Simulation summary

crystal  symmetry  functional  result
HfSc2Cs2Te6  C2/m  r2SCAN+rVV10  closest Hf–Te contact distance 2.89 angstrom; closest Sc–Te contact distance 2.93 angstrom; closest Cs–Te contact distance 3.75 angstrom
Ga4PdNi3Y2  P-4m2  r²SCAN  closest Ni–Ga contact distance 2.34 angstrom; closest Pd–Ga contact distance 2.47 angstrom; closest Y–Ni contact distance 3.03 angstrom
Tl5Br4F  I4/mmm  r2SCAN+rVV10  closest Tl–F contact distance 2.65 angstrom; closest Tl–Br contact distance 3.22 angstrom
IrFe3P8  P2/m  r²SCAN  closest Fe–P contact distance 2.19 angstrom; shortest P–P distance 2.22 angstrom; closest Ir–P contact distance 2.38 angstrom
In3Cu2Sr2  C2/m  r²SCAN  closest Cu–In contact distance 2.68 angstrom; closest Sr–Cu contact distance 3.19 angstrom
Sc3TeSe2  Immm  r²SCAN  closest Sc–Se contact distance 2.68 angstrom; closest Sc–Te contact distance 2.81 angstrom
Sr3B2S6  C2/m  r²SCAN  closest B–S contact distance 1.80 angstrom; closest Sr–S contact distance 2.95 angstrom
RhO  P4_2/mmc  r²SCAN  closest Rh–O contact distance 2.02 angstrom
Zn3Mn2Cr4N3  C2/c  r²SCAN  closest Cr–N contact distance 1.98 angstrom; closest Mn–N contact distance 2.05 angstrom; closest Mn–Zn contact distance 2.66 angstrom
Pd5Sc2Ge  Pbam  r²SCAN  closest Pd–Ge contact distance 2.59 angstrom; closest Sc–Pd contact distance 2.74 angstrom
HfSc2Cs2Se6  C2/m  r2SCAN+rVV10  closest Hf–Se contact distance 2.68 angstrom; closest Sc–Se contact distance 2.71 angstrom; closest Cs–Se contact distance 3.53 angstrom
SmPd2Si  Pnma  r²SCAN  closest Pd–Si contact distance 2.50 angstrom; closest Sm–Pd contact distance 2.98 angstrom
Tl2MgCdBr6  R-3  r2SCAN+rVV10  closest Mg–Br contact distance 2.65 angstrom; closest Cd–Br contact distance 2.75 angstrom; closest Tl–Br contact distance 3.28 angstrom
NaCoNp2S4  Cmcm  r²SCAN  closest Co–S contact distance 2.26 angstrom; closest Np–S contact distance 2.75 angstrom; closest Na–S contact distance 2.94 angstrom
InMg2  Pnma  r²SCAN  closest Mg–In contact distance 3.05 angstrom
Co7Zr4Si6  Im-3m  r²SCAN  closest Co–Si contact distance 2.34 angstrom; closest Zr–Co contact distance 2.72 angstrom
AlPd6Y12  Im-3  r²SCAN  closest Y–Pd contact distance 2.70 angstrom; closest Y–Al contact distance 3.47 angstrom
GdDyO4H2  Pm  r²SCAN  closest O–H contact distance 0.96 angstrom; closest Dy–O contact distance 2.27 angstrom; closest Gd–O contact distance 2.29 angstrom
InAgTl2Br6  P2_1/c  r2SCAN+rVV10  closest In–Br contact distance 2.69 angstrom; closest Ag–Br contact distance 2.80 angstrom; closest Tl–Br contact distance 3.30 angstrom
AlCuGeS4  I-4  r²SCAN  closest Ge–S contact distance 2.24 angstrom; closest Al–S contact distance 2.26 angstrom; closest Cu–S contact distance 2.31 angstrom
GaRbTe2  I4/mcm  r2SCAN+rVV10  closest Ga–Te contact distance 2.65 angstrom; shortest Rb–Rb distance 3.51 angstrom
TiMgTlBr6  Cc  r2SCAN+U+rVV10  closest Ti–Br contact distance 2.59 angstrom; closest Mg–Br contact distance 2.65 angstrom; closest Tl–Br contact distance 3.23 angstrom
TlSeO3  P2_1/c  r²SCAN  closest Se–O contact distance 1.70 angstrom; closest Tl–O contact distance 2.22 angstrom
TaNb2W  F-43m  r²SCAN  shortest Nb–Nb distance 2.82 angstrom; closest Ta–Nb contact distance 2.82 angstrom; closest Ta–W contact distance 2.82 angstrom